Simulation summary

crystal & symmetry & system & method & total magnetic moment per atom [Bohr magnetons per atom] \\
\hline
AgCuF$_{6}$ & P312 & +1.2% shear deformation between [11-20] and [1-100] & r²SCAN+D4 & 0.00 \\